Computed values

Within r²SCAN-D4//ωB97X-D3(BJ), the gas-phase ion-pair dissociation e⁻ + GaHFCl → GaHF⁺ + Cl⁻ + e⁻ (remark: not checked against measurements) is found to have a 0 K thermochemical limit for the reaction of 8.80 eV.